compound  symmetry  system  theory  bond distance r_Al–N (bond stretched most by the load, compressive strain 0%) [Å]  bond distance r_Al–N (bond stretched most by the load, compressive strain 0.8%) [Å]  bond distance r_Al–N (bond stretched most by the load, compressive strain 2%) [Å]  bond distance r_Al–N (bond stretched most by the load, compressive strain 4%) [Å]  bond distance r_Al–N (bond stretched most by the load, compressive strain 6%) [Å]  bond distance r_Al–N (bond stretched most by the load, compressive strain 8%) [Å]
hexagonal aluminium nitride (AlN)  #186  hexagonal wurtzite, compressive loading parallel to [2-1-10], cell otherwise free to deform  DFT (r2SCAN)  1.887  1.886  1.884  1.881  1.877  1.873